Simulation summary

TASK on r2SCAN geometries predicts that Re-doped In2O3 (Ia-3, 9.5×10²⁰ cm⁻³, 3.12% of In sites substituted) (periodic array of neutral dopants, site beside 6 O, at the undoped r2SCAN lattice, site symmetry -3, no spin-orbit coupling) (remark: the same calculation in HSE06 missed its lab check) has an E_F − E_V of 3.794 eV, a blue shift of the absorption edge of 1.134 eV, a conduction-electron optical mass m_opt of 0.410 mₑ and an ω_p (unscreened) of 1.79 eV.
harmonic transition-state theory on r2SCAN+rVV10//rev-vdW-DF2 gives the conversion of adsorbed RhCl(CO)2 and adsorbed zinc into adsorbed Rh(CO)2 and adsorbed ZnCl on Rh(111) (remark: the same calculation in rev-vdW-DF2 missed its lab check on barriers; a ligand is bound by another atom than usual; close to its periodic image, so may depend on the cell's size; a lower path, on which other bonds change too, may exist; the slab's lower magnetic state isn't used) a log10 of the reverse rate constant in s⁻¹ at 300 °C, per site at unit coverages of 7.7.
RPBE on r2SCAN+rVV10 geometries predicts that single chromium atom on free-standing graphene with a C monovacancy under a 2% biaxial tensile strain (remark: the same calculation in r2SCAN+rVV10 missed its lab check) has an energy at the most stable site relative to an adatom on the pristine sheet of -6.14 eV and a transition-state energy of through-layer migration, adatom on the pristine layer as reference of -3.23 eV.
DD-r2SCAN gives the complex formed by S substituting for O and an interstitial Li atom (S_O–Li_i) in α-quartz SiO2 (space group P3_221) (net spin 1 μB at charge 0 and 0 μB at charge -1) (remark: one charge is never the lowest (negative U); such barriers missed their lab check, and real ones can be far lower) an electron capture barrier E_b (classical, CCD, initial charge state q = 0) of 0.31 eV and a Marcus activation energy for electron capture by the defect in charge state 0 of 0.13 eV.
B3LYP-D4/C-PCM predicts that the first transition state in the aqueous cleavage of the Si-Si bond of SiH(SiH3)2-SiH3 (a cluster model of silicon) by OH⁻ (1 further explicit water, etchant at 1 mol/L, associative path; at this point: Si-O forms) has a distance between the central Si and the leaving Si of 2.336 Å, an unsigned wavenumber of the imaginary mode of 105 cm⁻¹, an interatomic distance r(Si-O) for the developing bond of 2.256 Å and a ∠(forming bond, bond to LG) of 81 degrees.
RPBE gives a single Co adatom on the Mo(110) surface whose outermost layer is one-quarter Zr (remark: not checked against measurements; functionals disagree on its spin; the added element's arrangement is assumed) an E_a for hopping along the fast-diffusion direction of 1.043 eV.
r2SCAN with HSE06 band edges gives Ni substituting for Ta (Ni_Ta) in ferroelectric TaLiO3 (with the pure elements as reservoirs) (remark: not checked against measurements) a formation energy with the Fermi level at midgap of 8.68 eV and a defect charge state q (E_F at midgap) of -3 e.
LAK on r2SCAN geometries predicts that an In atom (bonded to 5 O; to 4 O without the defect; 3.62 Å from the defect) at interstitial H (charge -1; as H on metal; nearest metals Ga at 1.6 Å, In at 2.3 Å, In at 3.0 Å, Ga at 3.4 Å and In at 3.5 Å) in a-InGaO (In:Ga = 3:1) (remark: such values missed their lab check, which had only other elements; a learned potential made the glass; usually not the lowest form at this charge; includes a lasting rearrangement of the glass) has a ¹¹⁵In quadrupolar coupling constant C_Q of -248 MHz.
r2SCAN predicts that a Zn atom (bonded to 4 O and 1 H; to 5 O without the defect; 2.16 Å from the defect) at an O vacancy holding two H (charge +2; as one H on metal and a hydroxyl; the missing O was bonded to 1 In and 3 Zn; nearest metals In at 1.9 Å, Zn at 2.2 Å, Zn at 2.2 Å, Zn at 2.3 Å and In at 3.3 Å) in a-InZnO (In:Zn = 1:3) (remark: not checked against measurements; a learned potential made the glass; without the cell's charged background, about 0.2 eV higher per unit of positive charge; with the core hole its sign may differ) has a Zn 1s binding energy shift without final-state effects, relative to the Zn average in the defect-free film of 0.05 eV and an initial-state zinc 1s core-electron binding energy minus that of the same atom without the defect of 0.41 eV.
r2SCAN predicts that the complex formed by Sn substituting for Ga and an In monovacancy (Sn_Ga–V_In) in ZnGaInO4 (space group P2/m) (with its cations ordered, on the In site with 6 O neighbours at a mean 2.19 Å, net spin 1 μB at charge -1 and 0 μB at charge -2) (remark: the same atoms are lower as another defect; such values missed their lab check) has a photoluminescence linewidth at 0 K for recombination of a conduction-band electron with the defect in charge state -1 of 0.36 eV.
PBEsol ΔSCF on HSE06 geometries predicts that an O atom (bonded to 1 H at 1.00 Å, 1 Ga at 1.81 Å and 1 In at 2.16 Å; bonded to the added H; 3.6 Å into the amorphous InGa3Zn2O8 from the interface) at N on O's site with added H (charge 0; 4.9 Å into the amorphous InGa3Zn2O8 from the interface) in a stack of a-HfO2/a-InGa3Zn2O8 stack (remark: atoms' shifts narrowly missed their lab check; one small model of the interface; includes a wider rearrangement of the stack) has an O 1s BE shift (reference: mean peak position inside the amorphous InGa3Zn2O8, defect absent) of 0.48 eV, an O 1s core-level shift in the initial-state approximation, relative to the average for atoms inside the amorphous InGa3Zn2O8 in the absence of the defect of -0.22 eV and an O 1s final-state shift, referenced to the mean peak position in the interior of the pristine amorphous InGa3Zn2O8 of 0.70 eV.
rev-vdW-DF2 predicts that the reaction AlCl3* → AlCl2* + Cl* on Al/Ir-terminated IrAl(110) precovered with 9.8 F per nm² (1.02 nm² cell) (remark: this method missed its lab check on clean surfaces' barriers; the layer has a lower arrangement that the search missed; the surface itself rearranges; counts from the reactant's rearranged layer; the search may have missed a lower arrangement of the layer; may include a further rebuilding of the surface; it binds differently on the clean surface; the clean surface's value is doubtful) has an E_TS(covered) − E_TS(clean), both relative to the gas phase of -0.41 eV.
optB88-vdW//rev-vdW-DF2 predicts that the TiF3–F bond-breaking step TiF4* → TiF3* + F* on Al-terminated Al3Ti(110) with 3.6 CH3CH(CH2)CH3 nm⁻² preadsorbed (1.4 nm² cell) (remark: the same calculation in rev-vdW-DF2 missed its lab check on clean surfaces' barriers; the saddle has no imaginary mode on a rigid slab; the layer rearranges into a higher form than its reference, and a lower one may exist) has an activation energy from the adsorbed reactant of 0.83 eV, an E_a,app (from the gas-phase reactant) of -0.81 eV and an E_TS(covered) − E_TS(clean), both relative to the gas phase of 0.64 eV.
binary-encounter-Bethe (BEB) theory on G0W0 levels//ωB97X-D3(BJ) gives gaseous TeMe(CF3) (name: methyl(trifluoromethyl)tellurium) (remark: not checked against measurements) an electron-impact TICS at 70 eV of 12.6 Å², an electron-impact TICS at 100 eV of 12.6 Å², an electron-impact TICS at 200 eV of 10.5 Å², an electron-impact TICS at 500 eV of 6.42 Å² and an electron-impact TICS at 1000 eV of 3.97 Å².
PBEsol gives cleavage through a sheet of Au on Co sites in the (0001) plane of Co (space group P63/mmc) (4.78 Au per nm² or 1 per 4 primitive cells of the plane, neutral cell, cut between atomic planes 1.98 Å apart) a traction at a rigid opening displacement of 2.2 Å of 4.68 GPa.
r2SCAN+rVV10 with HSE06 band edges predicts that an interstitial K atom (K_i) in alpha-Bi2Se3 (with the pure elements as reservoirs) (remark: a lower state may be missing; not converged with the cell's size; not checked against measurements) has a formation energy with the Fermi level at midgap of -1.21 eV and a defect charge state q (E_F at midgap) of 1 e.